Compound  Space group  Method  Result
TaPtSe2Te2  P3m1  r2SCAN  density of states within about 0.2 eV of the Fermi energy 0.444 states/eV per atom
Sn$_{2}$Mo$_{2}$SSe$_{7}$  No. 156  PBE+D3(BJ)  heat of formation -0.3 eV atom⁻¹